DFT results

Pd15AgSn4 (P4/mmm), neutral Pd vacancy (site 4 of 6), 40-atom cell by r²SCAN+SOC → density of states within about 0.4 eV of the Fermi level 0.603 states/eV per atom
ScRhNiZn (F-43m), Fe substituting for Ni, 1 in 8 by r²SCAN+rVV10 → density of states within about 0.4 eV of the Fermi level 0.381 states/eV per atom
Ti3Mo3Al2 (R32), C_i× center, cell size N_atoms = 32 by optPBE-vdW → density of states within about 0.4 eV of the Fermi level 1.019 states/eV per atom
Ir2Co (C2/m) by r²SCAN-L → density of states within about 0.4 eV of the Fermi level 1.159 states/eV per atom, spin polarisation near the Fermi level -3.67 %, largest spin moment on one atom 1.617 μB
Ba4Se2IBr (P2/m), H_i× center, cell size N_atoms = 32 by rMS-RPBEl → density of states within about 0.4 eV of the Fermi level 0.425 states/eV per atom
D011 nickel trialuminide, Sn_Ni center, site fraction 1/8 by HSE03+SOC → density of states within about 0.4 eV of the Fermi level 0.220 states/eV per atom
Y3FeAl3Si2 (P-62m), Ga_Si center, site fraction 1/6 by PBEsol → density of states within about 0.4 eV of the Fermi level 0.564 states/eV per atom
SrIr2In2 (P4/nmm), V_Ir× center (4-fold site), cell size N_atoms = 30 by PBEsol → density of states within about 0.4 eV of the Fermi level 0.480 states/eV per atom
Y6PdCu5 (Cmmm), Mn_Cu center (site 2 of 3), site fraction 1/15 by LDA → density of states within about 0.4 eV of the Fermi level 0.780 states/eV per atom, spin polarisation near the Fermi level -9.97 %, net spin moment of the cell 3.316 μB, largest spin moment on one atom 3.350 μB
FeAl3Si2 (Pbcn), Ga_Al center (10-fold site), site fraction 1/12 by r²SCAN+rVV10 → density of states within about 0.4 eV of the Fermi level 0.248 states/eV per atom
ordered Zr1.5Ti1.5Au (Pmm2), Zr_Au× center (site 1 of 2), cell size N_atoms = 32 by WC → density of states within about 0.4 eV of the Fermi level 1.208 states/eV per atom
Zr2VCu3 (R-3m) by MVS → density of states within about 0.4 eV of the Fermi level 1.013 states/eV per atom, spin polarisation near the Fermi level -3.88 %, largest spin moment on one atom 1.843 μB
Pt4SSe5Te2 (P3m1), As_Se center (site 1 of 5), site fraction 1/15 by OFR2 → density of states within about 0.4 eV of the Fermi level 0.284 states/eV per atom
Ca2PtNi3 (R-3m) by r2SCAN → density of states within about 0.4 eV of the Fermi level 0.728 states/eV per atom
plumbic oxide (Pnma), Nb_Pb center, 12.5% Nb doping by WC → density of states within about 0.4 eV of the Fermi level 0.095 states/eV per atom
Ti2Te (I4/mmm), Zr substituting for Ti, 1 in 18 by r2SCAN → density of states within about 0.4 eV of the Fermi level 0.813 states/eV per atom
V6IrGe (Pm-3), Zn_Ge center, site fraction 1/4 by PBEsol → density of states within about 0.4 eV of the Fermi level 1.005 states/eV per atom
Ni2CuAl3 (P21/m) by AM05 → density of states within about 0.4 eV of the Fermi level 0.294 states/eV per atom
Nb2Mo16C9 (Cm), far pair by r2SCAN → density of states within about 0.4 eV of the Fermi level 0.578 states/eV per atom, interaction energy of the pair (negative for attraction) -0.001 eV
Mg2MnNi3 (P63/mmc), neutral Mn-on-Ni antisite, 36-atom cell by PBEsol (remark: doubtful) → density of states within about 0.4 eV of the Fermi level 0.648 states/eV per atom, spin polarisation near the Fermi level 14.76 %, net spin moment of the cell 17.46 μB, largest spin moment on one atom 2.921 μB
Hf3V2W4 (Immm) by r2SCAN → density of states within about 0.4 eV of the Fermi level 0.989 states/eV per atom, energy of mixing from Hf5W4 and V5W4 in the I4/mmm structure 10.01 meV/atom
YScCu2Ga2 (P-3m1), Pb substituting for Ga, 1 in 12 by r²SCAN+SOC → density of states within about 0.4 eV of the Fermi level 0.472 states/eV per atom
Fe6CoNi3 (P4mm), Pt_Ni center (site 3 of 3), 8.33% Pt doping by PBEsol → density of states within about 0.4 eV of the Fermi level 1.132 states/eV per atom, spin polarisation near the Fermi level -6.41 %, net spin moment of the cell 70.22 μB, largest spin moment on one atom 2.553 μB
Ti5Ta3C4 (R3m) by LDA (remark: doubtful: the average over energy may be far from the value at the Fermi level itself, and can even change the other way) → density of states within about 0.4 eV of the Fermi level 0.669 states/eV per atom